DFT results

r²SCAN+rVV10 predicts that PtLa4PSe2 [P2/m, No. 10] has a N(EF) with SOC of 0.64 per eV per atom.